{"compound": "Pd2Cu", "space_group": "I4/mmm", "method": "DFT (r2SCAN)", "minimum Pd–Cu interatomic distance [Å]": 2.62}
{"compound": "Ba6Sr2RhPd", "space_group": "Fm-3m", "method": "DFT (r2SCAN)", "minimum Ba–Rh interatomic distance [Å]": 3.10, "minimum Ba–Pd interatomic distance [Å]": 3.22, "minimum Ba–Sr interatomic distance [Å]": 4.47}